DFT results

crystal  symmetry  case  theory  result
Y2TaMoCSi2  Cm  -  DFT-HSE06  formation energy per atom -0.70 eV atom⁻¹
SnZnSe₂  No. 156  at 2 GPa  rev-vdW-DF2  mean atomic volume 26.2 Å3/atom